First-principles data

DFT-r2SCAN gives TiTa<sub>2</sub>Nb<sub>3</sub>N<sub>6</sub> (space group #156) a resistivity ρ at 300 K of 52.9 μΩ cm.

DFT-PBEsol gives lithium peroxide (LiO) (space group #136) a static dielectric constant κ of 5.9.